Calculated properties

compound  space group  system  method  remark  surface formation energy [J m⁻²]
(100)-oriented AlGaIn2Te4 surface  I-42m  film 16.6 angstroms in thickness  LDA  doubtful: it includes the strain energy of another functional's geometry  0.27
Ca3STe2  P63/mmc  (10-10) surface, 3.7 Å film  r²SCAN  -  0.69
(001)-oriented Sn6Rh4La surface  I-42m  film 4.8 angstroms in thickness  r2SCAN+SOC  doubtful: it includes the strain energy of another functional's geometry  1.07
(110)-oriented PtTa surface  Pmma  film 8.7 angstroms in thickness  GGA-PBEsol  -  2.98
K2PdF4 (potassium tetrafluoropalladate(II))  C2/m  (110) surface, film 5.0 angstroms in thickness  MS1  doubtful: it includes the strain energy of another functional's geometry  0.32
(10-10)-oriented CuAg3 surface  P63/mmc  film 9.7 angstroms in thickness  GGA-PBEsol  -  1.09
(010)-oriented Ni5Mn surface  Cmmm  film 10.5 angstroms in thickness  HSE  doubtful: it includes the strain energy of another functional's geometry  2.21
(11-20)-oriented CsO3Cl surface  R3m  film 12.7 angstroms in thickness  r2SCAN+rVV10  doubtful: it includes the strain energy of another functional's geometry  0.28
(0001)-oriented W4Ti3 surface  R-3m  film 12.7 angstroms in thickness  WC  doubtful: it includes the strain energy of another functional's geometry  3.48
(001)-oriented Sn6Au2Mn surface  Immm  film 7.1 angstroms in thickness  optB86b-vdW  doubtful: it includes the strain energy of another functional's geometry  0.63
(100)-oriented HgC4N2H4Br2 surface  C2/m  film 6.0 angstroms in thickness  r²SCAN  -  0.06
(010)-oriented HgCd2Se2Te surface  Cm  film 4.4 angstroms in thickness  r²SCAN  -  0.22
(010)-oriented Cu3NiCo3 surface  Imm2  film 5.2 angstroms in thickness  EAM (force field)  -  1.81
AgAlTe2 (silver aluminium telluride)  Pmn21  (100) surface, film 8.8 angstroms in thickness  GGA-PBEsol  -  0.20
(001)-oriented Rh4Cr3 surface  C2/m  film 11.6 angstroms in thickness  WC  doubtful: it includes the strain energy of another functional's geometry  2.68
ZrS (zirconium monosulfide)  P4/nmm  (100) surface, film 8.9 angstroms in thickness  r²SCAN  -  1.31
(110)-oriented MgSrBa2 surface  P4/mmm  film 12.2 angstroms in thickness  SevenNet-0 (machine-learned potential)  -  0.14
La2Pd6B  P-3m1  (0001) surface, 21.2 Å film  GAM  doubtful: it includes the strain energy of another functional's geometry  0.77
(001)-oriented GaAgCa2N surface  P21/m  film 7.4 angstroms in thickness  vdW-DF-C09  doubtful: it includes the strain energy of another functional's geometry  0.91
HfO2  Pmn21  (100) surface, 8.5 Å film  PET-OMAD-S+D3(BJ) (machine-learned potential)  -  2.35
(110)-oriented HfSc2Mg surface  P4/mmm  film 4.5 angstroms in thickness  r²SCAN  -  1.22
(11-20)-oriented In4N3As surface  P3m1  film 3.7 angstroms in thickness  PET-OMat-S (machine-learned potential)  -  0.51
(100)-oriented In3Ir surface  Pnma  film 7.5 angstroms in thickness  PET-OMAD-S (machine-learned potential)  -  1.15
(110)-oriented CrGeO4 surface  I41md  film 8.8 angstroms in thickness  LDA  doubtful: it includes the strain energy of another functional's geometry  1.51